{"compound": "Y3Ir2Ga2", "space_group": "Pbcm", "system": "193Ir Mössbauer spectrum", "method": "DFT (r2SCAN)", "quadrupole splitting (Ir) [mm/s]": 5.51, "field gradient Vzz (Ir) [×10²¹ V/m²]": 35.1, "field gradient's asymmetry (Ir)": 0.34}
{"compound": "GdY2PtAu2In3", "space_group": "Amm2, #38", "system": "197Au Mössbauer spectroscopy", "method": "DFT (r2SCAN)", "quadrupole splitting (Au) [mm/s]": 2.88, "field gradient Vzz (Au) [×10²¹ V/m²]": 27.1, "field gradient's asymmetry (Au)": 0.01}
{"compound": "Y2PdAu", "space_group": "Amm2, #38", "system": "197Au Mössbauer spectroscopy", "method": "DFT (r2SCAN)", "quadrupole splitting (Au) [mm/s]": -2.12, "field gradient Vzz (Au) [×10²¹ V/m²]": -18.9, "field gradient's asymmetry (Au)": 0.59}
{"compound": "CoRu4Ir4", "space_group": "I4/mmm, #139", "system": "193Ir Mössbauer spectroscopy", "method": "DFT (r2SCAN)", "quadrupole splitting (Ir) [mm/s]": 0.63, "field gradient Vzz (Ir) [×10²¹ V/m²]": 3.96, "field gradient's asymmetry (Ir)": 0.39}